formula & space group & case & functional & remark & result \\
\hline
monoclinic HfO2 & - & tin dopant on a hafnium site adjacent to a native oxygen interstitial, charge +1, spin 1/2, about C1 symmetry, nucleus: O with 3 Hf at 2.03 to 2.11 Å, 4.65 Å from the atom with the most spin & HSE06 & - & principal ¹⁷O hyperfine value (smallest in size) -0.35 MHz; principal ¹⁷O hyperfine value (middle in size) -0.60 MHz; principal ¹⁷O hyperfine value (largest in size) -7.93 MHz; core-polarization part of the isotropic ¹⁷O hyperfine coupling 2.06 MHz \\
an O vacancy with added 2 F near the interface of amorphous HfO2 on amorphous InGaZnO4 & - & 2.0 Å into the amorphous InGaZnO4 from interface 2 & HSE06 & one site in one model & net spin moment (charge state +1) 1 μB; largest Hirshfeld spin of one atom, on O (charge state +1) 0.75 μB \\
N2 adsorbed on bare hexagonal La2O3(0001) & - & molecular adsorption, coverage 0.83 nm⁻² & r²SCAN+rVV10 & - & deformation energy of the surface 0.00 eV; deformation energy of the adsorbate 0.00 eV; interaction energy of the deformed adsorbate and surface -0.21 eV; nonlocal dispersion term of the adsorption energy -0.09 eV; zero-point energy change on adsorption 0.03 eV; highest harmonic wavenumber of the adsorbate 2426 cm-1 \\
first transition state in the aqueous cleavage of the Zn-O bond of Zn(OH)(H2O)2-OIn(OH)2(H2O) (a cluster model of an oxide of In, Ga, Zn or Sn, such as IGZO or ITO) by HF2⁻ & - & 3 further explicit waters, etchant at 1 mol/L, a path on which the metal first binds the new group; at this point: Zn-F forms & B3LYP-D4/C-PCM & - & angle between the forming bond and the bond to the leaving group 83 degrees \\
substitutional As on the Si sublattice at the B20 CoSi(001)/Ti(0001) coincidence interface & - & area per solute 1.15 nm², surface cell ratio 6:15, relative rotation 0°, residual Ti strain 3.4% / -0.5% & r2SCAN & not checked against measurements; an idealized interface, with no sites tried inside the Ti; the partner has distorted; r2SCAN probably overstates its magnetism; a lower structure may exist; a lower, rearranged form isn't counted; may not be fully relaxed; the host has moments that may be an artifact; the interface was relaxed in a higher electronic state & segregation energy from a substitutional site in bulk CoSi (negative if bound) (most stable site) -1.00 eV \\
OH-terminated α-cristobalite SiO2(101) with 4.9 single Si-OH groups per nm² & - & band of the symmetric C-H stretch of CH3 bonded to N (one mode per cell) at the reacting site before the step O-Hf(NEtMe)(OH)2* + H2O → O-Hf(OH)3* + HNEtMe (earlier: Hf(NEtMe)4 binds at O-H and loses NEtMe as HNEtMe, then H2O replaces the grafted group's NEtMe with OH, releasing HNEtMe (twice)), A_cell = 1.6 nm² & PBEsol & not checked against measurements; rough, from few k-points & infrared intensity (per cell, summed over both in-plane directions) 53 km/mol \\
amorphous In-Ga-Zn-O (In:Ga:Zn = 2:1:3) & - & H atom (neighbours Zn at 1.67 Å (which has 3 O), Zn at 1.69 Å (4 O); nearest O at 2.57 and 2.69 Å) at interstitial H (charge -1; as H on metal; nearest metals Zn at 1.7 Å, Zn at 1.7 Å, Zn at 2.5 Å, Zn at 2.7 Å and In at 3.0 Å) & r2SCAN & such values missed their lab check, which had only other elements; a learned potential made the glass; usually not the lowest form at this charge; includes a lasting rearrangement of the glass; the sign means little, as η is near 1 & quadrupole coupling C_Q of ²H 0.045 MHz; field-gradient asymmetry η 0.89 \\
hydroxylated β-Ga2O3(010), with 5.8 terminal OH and 5.8 bridging OH per nm² & - & reaction O-H* + GaI3 → O-GaI2* + HI (first ligand exchange), 1.37 nm² cell & RPBE//r²SCAN+rVV10 & not checked against measurements & adsorption energy before reaction (negative if bound) 0.33 eV; reaction energy (from the separated reactants to the separated products) 0.18 eV; reaction energy (from the separated reactants to the adsorbed products, before desorption) 0.68 eV; desorption energy of the gaseous product -0.51 eV \\
single Mn atom adsorbed on the Mo(110) surface at a biaxial tensile strain of 1.5% & - & - & r²SCAN+rVV10 & not checked against measurements & hopping diffusion barrier in the easiest direction 0.271 eV \\
fluorine-passivated Si(111) surface with one F per outermost Si atom & - & B atom (in BCl2; bonded to 2 Cl, and to F of the surface) of reacted BCl3 (split into BCl2F (with F from the slab, with no bond to the surface) and Cl (on Si)), coverage = 0.87/nm2 & r²SCAN ΔSCF on r²SCAN+rVV10 geometries & its lab check passed, but had no case like this; an idealized termination; other products may be lower & core-level B 1s binding energy (from the vacuum level of the adsorbate-free surface, calibrated to one measured line) 199.90 eV \\
cubic Y2O3 & Ia-3, cubic & tin dopant on an yttrium site, charge 0, spin 1/2, on the Y site with 6 O at a mean 2.28 Å, about S6 symmetry, nucleus: Y with 6 O at 2.25 to 2.33 Å, 4.0 Å from the atom with the most spin, mean of 6 alike & r²SCAN on HSE06 geometries & this charge is never the stable one; the isotropic part lacks core polarization & isotropic ⁸⁹Y hyperfine coupling a -3.55 MHz; axial ⁸⁹Y hyperfine coupling b (A∥ = a + 2b) -0.30 MHz \\
HfO2-on-silicon system with (001) substrate orientation & - & O atom (bonded to 1 Si at 1.64 Å and 1 Sb at 2.02 Å with an angle of 144°; bonded to the added Sb; 0.3 Å into the amorphous HfO2 from the interface) at a Si dangling bond (backed by two Si and one O) with Sb in place of the Si (charge 0; 0.1 Å into the Si from the interface) in a stack & HSE06 ΔSCF & atoms' shifts narrowly missed their lab check; one small model of the interface & core-level O 1s binding-energy shift (relative to the same atom without the defect) -0.79 eV \\
amorphous In-Ga-Zn-O (In:Ga:Zn = 4:1:1) & - & In atom (bonded to 4 O and 1 H; to 5 O without the defect; 2.12 Å from the defect) at an O vacancy holding one H (charge +1; as H on metal; the missing O was bonded to 3 In; nearest metals In at 2.1 Å, In at 2.2 Å, In at 2.2 Å, In at 3.0 Å and In at 3.5 Å) & r2SCAN & not checked against measurements; a learned potential made the glass; without the cell's charged background, about 0.2 eV higher per unit of positive charge; with the core hole its sign may differ & initial-state In 1s binding-energy shift (relative to its element's mean in the defect-free film) 0.65 eV; initial-state In 1s binding-energy shift (relative to the same atom without the defect) 0.62 eV \\
rock-salt MgO & - & aluminum interstitial, defect charge of +1 & HSE06 & - & on-site force constant of Al (softest direction) 21.1 eV/Å²; on-site force constant of Al (intermediate direction) 21.1 eV/Å²; on-site force constant of Al (stiffest direction) 29.7 eV/Å² \\
α-Si3N4 & P31c & Gd on Si's site, on the 6c site with 4 N neighbours at a mean 1.74 Å, with the pure elements as reservoirs & HSE06 & the guest's 4f shell is frozen; not checked against measurements & formation energy with Fermi level at valence band top (charge -3) 16.50 eV \\
cubic AlSb & - & zirconium dopant on an aluminum site, defect charge of +1 & r2SCAN & - & displacement of Zr from the lattice site 0.00 Å \\